First-principles data

compound; space group; case; theory; remark; result; observed
orthorhombic HgCd2S2Te; Imm2, orthorhombic; biaxially strained by -1.5% in the (010) plane; r2SCAN; without LO-TO splitting; highest optical phonon frequency at Γ 278 cm-1; -
trigonal Sn2AgIn2; P3m1, trigonal; -; PBEsol; -; lowest optical phonon frequency at Γ (imaginary shown as negative) 56.37 cm-1; -
cubic NbHfF6; Fm-3m, cubic; -; vdW-DF3-opt2; doubtful: a missing or small moment may come from starting with too little spin, or none; formation energy per atom -3.02 eV/atom; -
monoclinic Cd2Pb2S3Te; Pm, monoclinic; +3% uniaxial deformation along [010]; LDA; -; atomic volume 28.4 A^3/atom; -
tetragonal In2TeS4; I4/m, tetragonal; -; PBEsol; -; calculated band gap 1.40 eV; -
trigonal SnCd5S4Se2; P-3m1, trigonal; -; PBEsol; -; atomic volume 21.1 A^3/atom; -
cubic AlK2LiCl6; Fm-3m, cubic; -; LDA (VWN); doubtful; harmonic average of the effective mass of holes over crystal directions 1.258 mₑ; -
triclinic PbC2N2S2; P-1, triclinic; -; HSE06; -; calculated band gap 3.68 eV; -
hexagonal PdPtLa2P2; P-6m2, hexagonal; biaxially strained by -1% in the (0001) plane; HSE06; -; calculated band gap 0.00 eV; -
α-rhombohedral B; -; biaxially strained by -1.2% in the (0001) plane; HSE06; -; calculated band gap 1.86 eV; unstrained B (phase not stated): band gap 1.56 eV (indirect, extrapolated to 0 K, optical absorption)
triclinic ZnBeSi2Sb3P; P1, triclinic; -; GW (G₀W₀@r²SCAN); -; calculated direct band gap 1.331 eV; -
tetragonal CuAg2W; I4/mmm, tetragonal; -; vdW-DF2; -; "density of states within about 0.2 eV of the Fermi energy 0.892 states/eV per atom; mean Fermi speed 2.733 10⁵ m/s"; -